First-principles data

Task: estimate the B2GP-PLYP-D3(BJ)//ωB97X-D3(BJ) result for gaseous Si2HCl5 (name: pentachlorodisilane) (remark: not checked against measurements).
Answer: VDE of the anion 2.46 eV

Q: What does DFT-HSE06 give for an O vacancy in the near-interface region of crystalline monoclinic HfO2(001) on amorphous SiO2 (z = 0.2 Å into m-HfO2, with z = 0 at interface 1) (remark: one site in one model; this method missed its lab check)?
A: The defect level (0/-1) measured from the valence band edge of monoclinic HfO2 is 5.32 eV and the defect level (-1/-2) measured from the valence band edge of monoclinic HfO2 is 5.57 eV.

Task: estimate the RPBE//r2SCAN+rVV10 result for the reaction Si-H* + Hf(NEtMe)4 → Si-Hf(NEtMe)3* + HNEtMe (ligand exchange on a hydrogen-ended surface) on Si(111), with one H on each top Si atom (1.15 nm² cell) (remark: not checked against measurements).
Answer: adsorption energy of the reactant before it reacts (negative values mean binding) 0.60 eV, ΔE_rxn from the separated reactants to the separated products 0.92 eV, reaction energy ΔE, separated reactants → separated products, at the most favorable site found 0.59 eV, reaction energy from separated reactants to adsorbed products, before desorption 1.71 eV and product desorption energy -0.79 eV

Task: estimate the ωB97X-D3(BJ) result for the reaction of MoBr4 with Si2H6 to form Mo(SiH3)Br3 and SiH3Br in the gas phase.
Answer: ΔS of reaction at 1 bar and 298 K 13.7 J/(mol K) and ZPE contribution to the enthalpy of reaction 2.6 kJ/mol

Q: What does DFT-HSE06 give for an N dangling bond (backed by two Si and one Ga) near the interface of Si3N4 on the polar faces of GaN (1.3 Å into the amorphous Si3N4 from interface 1, the Ga face, (0001), of GaN against Si3N4, total charge 0, reaction: N-H + H′2 → N-H′ + HH′) (remark: one path at one site in one model; an end point may not be fully relaxed; the path dips below its end; not checked against measurements)?
A: The final-state energy relative to the isolated neutral passivated site and gas-phase H2 is 1.24 eV.

Q: What does r2SCAN+rVV10 give for O2 adsorbate on dimerized Si0.5Ge0.5(100), 2×1 reconstruction, every dimer atom carrying exactly one Cl (associative (non-dissociative) adsorption at 0.82 nm⁻²) (remark: one random arrangement of the alloy; at best metastable, as a reacted form is lower in r2SCAN+rVV10; a bond of the surface opens)?
A: The energy cost of deforming the surface to its adsorbed geometry is 3.34 eV, the ΔE_def of the adsorbate is 1.89 eV, the interaction energy of the deformed adsorbate and surface is -6.00 eV, the nonlocal dispersion contribution to the adsorption energy is -0.24 eV, the zero-point energy change upon adsorption (ΔZPE) is 0.06 eV and the highest harmonic vibrational frequency of the adsorbate is 812 cm-1.

Task: estimate the DFT-HSE06 result for Co substituting for W adjacent to V_S in free-standing monolayer 2H-WS2.
Answer: most stable charge state for EF at midgap 0.00 e, highest accessible stable charge state q 1 e and lowest thermodynamically stable charge state -1 e

Q: What does DFT-r2SCAN give for a Zn atom (neighbours O at 1.91, 1.96, 1.97 and 2.17 Å; nearest metal Zn at 3.02 Å; 2.62 Å from the defect) at interstitial H (charge +1; as a hydroxyl; nearest metals Zn at 2.4 Å, In at 2.6 Å, Zn at 2.6 Å, Zn at 2.8 Å and In at 2.9 Å) in a-InGaZnO4 at a low density of 5.24 g/cm³ (remark: not checked against measurements; a learned potential made the glass; without the cell's charged background, about 0.2 eV higher per unit of positive charge; with the core hole its sign may differ)?
A: The initial-state Zn 1s core-level binding energy shift relative to the Zn average in the defect-free film is 0.32 eV and the initial-state Zn 1s core-level binding energy shift relative to the same atom in the defect-free structure is 0.67 eV.

Q: What does ωB97M-V//ωB97X-D3(BJ) give for the gas-phase dissociative ionization e⁻ + GeMe3(O2CH) → GeMe2(O2CH) + CH3⁺ + 2 e⁻ (remark: not checked against measurements)?
A: The thermochemical onset at 0 K is 13.22 eV.

Q: What does DFT-r2SCAN give for a free-standing (001) nanofilm (thickness 0.59 nm) of NbAs (niobium arsenide) (I4_1md, no. 109) (asymmetric slab of 4 atomic layers, ordered Cl adlayer (8.3 atoms/nm²) on the Nb-terminated top surface, 300 K, transport along the higher-conductivity in-plane <100> direction) (remark: not checked against measurements; for the clean film: magnetic here, unlike the bulk, perhaps spuriously)?
A: The G_bal/G_bal,clean along the same crystal direction is 2.30.

Q: What does r2SCAN+rVV10 give for an O dangling bond (backed by one Al) near the interface of amorphous Al2O3 on monolayer MoS2 (0.3 Å into the amorphous Al2O3 from interface 2, Fermi level at the VBM of monolayer MoS2, against H2 molecules) (remark: one site in one model; a nearby site is lower; a lower state of another sort isn't counted; not converged with the cell's size; not checked against measurements)?
A: The defect formation energy from the H-passivated site, charge state -1 is 3.50 eV.

Task: estimate the harmonic free energies on rev-vdW-DF2 result for the HfSi(210) slab (bulk axes b < c < a) with a layer of Br adatoms on its Si-terminated surface (surface cell area 1.07 nm²) (remark: not checked against measurements; rough, and ignores reactions).
Answer: equilibrium areal density of the adsorbate at 200 °C and a Br2 pressure of 10 Pa 8.4 per nm², equilibrium areal density of the adsorbate at 300 °C and a Br2 pressure of 10 Pa 7.5 per nm² and equilibrium areal density of the adsorbate at 400 °C and a Br2 pressure of 10 Pa 7.5 per nm²

Task: estimate the r2SCAN on r2SCAN+rVV10 geometries result for a C atom (bonded to O and Co; one of 6 alike) of intact adsorbed dicobalt hexacarbonyl tert-butylacetylene on (2×2) phase of fcc-site O on Ir(111) at 1/4 ML coverage (surface coverage 0.98 nm⁻²) (remark: at best metastable, as a reacted form is lower).
Answer: Bader charge on C in the ground state 1.04 e, C Bader charge (core-hole state, incl. hole charge) 0.39 e, adsorbate Bader electron gain in the core-hole state (overstates charge transfer) 0.87 and max–min spread in initial-state C 1s chemical shifts among like atoms 0.49 eV

Task: estimate the DFT-r2SCAN result for an In atom (bonded to 7 O; to 6 O without the defect; 2.81 Å from the defect) at interstitial H (charge -1; as a hydroxyl; nearest metals Zn at 2.4 Å, Zn at 2.5 Å, In at 2.6 Å, In at 2.6 Å and In at 2.8 Å) in amorphous oxide of In and Zn in the atomic ratio 1:2 (remark: not checked against measurements; a learned potential made the glass; it may ionize in a larger cell; metals trap two of the electrons, and in HSE06 such forms are almost never as stable as charge +1; includes a lasting rearrangement of the glass; without the cell's charged background, about 0.2 eV higher per unit of positive charge; with the core hole its sign may differ).
Answer: initial-state In 1s core-level binding energy shift relative to the In average in the defect-free film 0.03 eV and initial-state In 1s core-level binding energy shift relative to the same atom in the defect-free structure 0.03 eV

Task: estimate the r2SCAN-D4//ωB97X-D3(BJ) result for gaseous IrMeF3 (name: trifluoro(methyl)iridium) (remark: not checked against measurements).
Answer: VDE of the anion 3.70 eV

Task: estimate the r2SCAN + harmonic transition-state theory result for N-vacancy defect near the interface of an amorphous Al2O3 film on amorphous Si3N4 (0.3 Å into the amorphous Si3N4 from interface 1, total charge +2, reaction: H in the N vacancy → the vacancy + H on a nearby anion) (remark: one path at one site in one model; only H's modes are counted; no tunnelling; not checked against measurements).
Answer: KIE (kH/kD) of the forward reaction at 125 °C 2.3, KIE (kH/kD) of the forward reaction at 400 °C 1.8, ratio of reverse rate constants for H and D, kr(H)/kr(D), at 125 °C 4.0 and ratio of reverse rate constants for H and D, kr(H)/kr(D), at 400 °C 2.4

Task: estimate the binary-encounter-Bethe (BEB) theory on Hartree-Fock orbitals with an ωB97M-V threshold result for gaseous SbH2Cl (name: chlorodihydridoantimony) (remark: not checked against measurements).
Answer: maximum total ionisation cross section by electron impact 8.53 Å² and peak position of the electron-impact ionization cross section 60 eV

Task: estimate the PBEsol ΔSCF on r2SCAN+rVV10 geometries result for a surface Al atom (bonded to 3 O, and to N of the adsorbate; 0.4 Å above the adsorbate-free surface's top heavy atom; one of 2 alike) beside the adsorbed product of the step Hf(NEtMe)4 → Hf(NEtMe)3* + NEtMe* on bare alpha-Al2O3 (0001) (surface coverage 0.73 nm⁻²) (remark: its lab check passed, but had no case like this; the product may have lower forms).
Answer: Al 2p3/2 core-level shift with respect to the substrate line -0.47 eV

Task: estimate the DFT-r2SCAN result for a zirconium substitutional (Zr_Cu) in Cu (Fm-3m, no. 225) (supercell, N_sites = 108).
Answer: Zr Bader charge 1.51 e, d_min(Zr-Cu) 2.63 Å, off-centre shift of zirconium relative to its lattice site 0.00 Å, number of nearest neighbors of the Zr atom 12, V_rel 11.6 Å³ and isotropic elastic dipole P_iso 11.8 eV

Task: estimate the transition-state theory on optB88-vdW//r2SCAN+rVV10 result for the reaction [C5H7N2]* + Ru(tmm)(CO)3 → [C5H7N2]Ru(tmm)(CO)2* + CO (Ru(tmm)(CO)3 = tricarbonyl(trimethylenemethane)ruthenium) at a full inhibitor layer of 1,3-dimethylimidazol-2-ylidene (bound by IMe → C5H7N2* + ½ H2; 3.8 per nm²), less one molecule per cell, on clean Ru(0001) (1.57 nm² surface unit cell, gas-phase pressure of 10 Pa) (remark: not checked against measurements; from a constrained structure, not a true saddle; the product can fall back, so it assumes a further step that takes 1 s; the top may be a constrained point on the way into the layer; with estimated vibrations).
Answer: base-10 logarithm of the per-site net rate in s⁻¹ at 150 °C, assuming no competing reactions -16.0, base-10 logarithm of the per-site net rate in s⁻¹ at 250 °C, assuming no competing reactions -13.1 and base-10 logarithm of the per-site net rate in s⁻¹ at 350 °C, assuming no competing reactions -11.0

Q: What does transition-state theory on rev-vdW-DF2 on r2SCAN+rVV10 geometries give for one NH3 molecule in amorphous Si4O5N2 (remark: not checked against measurements; a learned potential made the glass; may hold only below about 10^-3 Pa; uncertain by an order of magnitude or more; a real film may be far more permeable; in some cells a lower path may be missing, or one of the path's saddles is unconfirmed, so the barrier may be too low)?
A: The log10 P (P in mol m⁻¹ s⁻¹ Pa⁻¹, dilute gas, 25 °C, median of 5 cells) is -33.9.

Q: What does DFT-HSE06 give for Pt-site Cr in free-standing 1T-PtSe2 single layer (remark: a hybrid suits the metal reservoir poorly; a lower bound, as the guest's own compounds aren't counted; not checked against measurements)?
A: The formation energy at q = 0 under platinum-rich conditions with body-centered cubic chromium as the Cr source is 0.14 eV and the formation energy at q = 0 under selenium-rich conditions with body-centered cubic chromium as the Cr source is -1.41 eV.

Q: What does ωB97M(2)//PBE0-D3(BJ) give for the gas-phase reaction IrCp(CO)(CNMe) → IrCp(CO) + CNMe (CNMe: methyl isocyanide) (remark: not checked against measurements; a ground state's spin is unsure)?
A: The ΔH_diss(298 K) of the bond is 300.9 kJ/mol.

Task: estimate the scalar-relativistic r2SCAN result for a free pair of neutral tin and cesium atoms (lowest electronic state found, unrestricted calculation).
Answer: difference between the numbers of majority- and minority-spin electrons at 1.5 Å 1, difference between the numbers of majority- and minority-spin electrons at 1.6 Å 1, difference between the numbers of majority- and minority-spin electrons at 1.8 Å 1, difference between the numbers of majority- and minority-spin electrons at 2 Å 1, difference between the numbers of majority- and minority-spin electrons at 2.2 Å 1 and difference between the numbers of majority- and minority-spin electrons at 2.4 Å 1

Task: estimate the rev-vdW-DF2 result for CH3CHC/C49-TiSi2(021) (Si-terminated, a < c < b) (remark: this method missed its lab check).
Answer: formation energy w.r.t. CH4(g) + H2(g) 2.63 eV

Task: estimate the harmonic transition-state theory on optB88-vdW//rev-vdW-DF2 result for NH3* + Cl* -> NH2* + HCl* on Al/Ir-terminated IrAl (110) (remark: the same calculation in rev-vdW-DF2 missed its lab check on barriers; a lower minimum lies just before the saddle).
Answer: log10 of the forward rate constant in s⁻¹ at 200 °C, per site at unit coverages -1.4, log10 of the forward rate constant in s⁻¹ at 300 °C, per site at unit coverages 0.9 and log10 of the forward rate constant in s⁻¹ at 400 °C, per site at unit coverages 2.5

Task: estimate the DFT-PBEsol result for HfO2:(Y,Nb) in the polar Pca2₁ phase, on 6.25% and 6.25% of cation sites respectively ((001) film, 0% biaxial strain, one Hf28Y2Nb2O64 SQS) (remark: not checked against measurements).
Answer: ⟨ε^S⟩, static relative permittivity 23.6, through-thickness static dielectric constant at fixed strain 23.5, mean electronic dielectric constant 5.23, clamped static relative permittivity along a (long axis) 21.0, ε22^S (static) 26.2 and static k value along the polar c axis at fixed strain 23.5

Q: What does DFT-r2SCAN give for titanium replacing hafnium (Ti_Hf) in monoclinic HfO2 (ground-state configuration in each charge state) (remark: not checked against measurements)?
A: The relaxation volume of the defect with charge 0 is -4.8 Å³, the rate of change of formation energy with (001) in-plane biaxial tensile strain at charge 0 is 103 meV/% and the ∂E_form/∂ε for [100] uniaxial loading with free lateral relaxation, tensile strain positive, charge 0 is 29 meV/%.

Q: What does a collision-limit estimate on CCSD(T)//PBE0-D3(BJ) give for the gas-phase reaction CI3 → CI2 + I (remark: not checked against measurements)?
A: The maximum possible log10 k∞ at 200 °C, k∞ in s⁻¹ is -3.4, the maximum possible log10 k∞ at 300 °C, k∞ in s⁻¹ is 0.0 and the maximum possible log10 k∞ at 400 °C, k∞ in s⁻¹ is 2.4.

Q: What does B3LYP-D4/C-PCM give for the first transition state in the aqueous cleavage of the Si-N bond of Si(OH)3-N(SiH3)2 (a cluster model of silicon nitride) by H2F3⁻ (3 further explicit waters, etchant at 1 mol/L, associative path; at this point: Si-F forms)?
A: The Si–N distance to the leaving group is 1.725 Å, the absolute value of the imaginary frequency is 124 cm-1, the d(Si–F) of the forming bond is 2.225 Å and the angle between the incoming and leaving groups at the reaction center is 83 deg.

Task: estimate the ωB97M-V/SMD//B3LYP-D4 with no outer waters result for [Co(C4H3O6)(H2O)3]⁻(aq) (octahedral, quartet, ligand bound by 1 alcohol O, 1 alcohol OH and 1 carboxyl O, protonated at coordinated alcohol O; ligand, in any protonation state: L-tartrate).
Answer: Wiberg bond order from Co to the ligand's alcohol O 0.31, Co–O(carboxyl) Wiberg bond index 0.18, Wiberg bond order from Co to the ligand's alcohol OH 0.10, lowest Co–H2O bond order (Wiberg) 0.13 and highest Wiberg bond index (WBI) between Co and a coordinated water molecule 0.15

Task: estimate the B2GP-PLYP-D3(BJ)//ωB97X-D3(BJ) result for the gas-phase dissociative electron attachment e⁻ + HfCl3(SMe) → HfCl2(SMe)⁻ + Cl (remark: not checked against measurements; a ground state's spin is unsure).
Answer: thermochemical onset at 0 K 4.26 eV